formula & system & functional & remark & insertion energy (from the gas phase, negative when bound) [eV] \\
\hline
Si$_{4}$O$_{5}$N$_{2}$ (amorphous) & one H2O molecule, guest in the most stable position of one cell, its centre 2.3 Å from the nearest atom of the empty glass, nearest guest–host pair H–O at 1.82 Å & PBE0-D3(BJ) on r2SCAN+rVV10 geometries & not checked against measurements; a learned potential made the glass; for the intact gas, which may also react with the glass & -0.58 \\